Formula & Case & Functional & Remark & Result \\
\hline
free-standing Hf$_{0.5}$Zr$_{0.5}$O$_{2}$ slab (parent phase: monoclinic P21/c, orientation: (111), cation layers: 5) & layer-by-layer Hf/Zr alternation, 2 O-to-NH substitution(s) per surface in a 49 Å² cell & r2SCAN+rVV10 & not checked against measurements & surface energy γ (mean of both faces, relative to the crystal and free NH3 and H2O at 0 K) 2.27 J m-2; E$_{form}$ referenced to monoclinic P21/c bulk and free molecular NH$_{3}$ and H$_{2}$O at 0 K 695.2 meV per cation; E$_{sub}$ per O replaced by NH (referenced to the clean slab, NH$_{3}$ consumed, H$_{2}$O formed, negative if favored) 0.963 eV \\
free-standing HfO$_{2}$ slab (parent phase: monoclinic P21/c, orientation: (010), cation layers: 3) & no adsorbates & one-shot HSE06 on r2SCAN+rVV10 orbitals and geometries & not checked against measurements; it may have no barrier to the lower form; only metastable & surface energy γ (mean of both faces) 2.15 J m-2; excess energy over the monoclinic bulk crystal (space group P21/c) 1176.5 meV per cation \\